First-principles data

crystal & symmetry & theory & net spin moment [Bohr magnetons per atom] & observed \\
\hline
BiCrO$_{3}$ & R3c & vdW-DF-cx & 0.0 & BiCrO3 (C2/c): saturation moment per atom = 0.01 μB (in a saturating field, approximate weak net moment of antiferromagnet, below 120 K) \\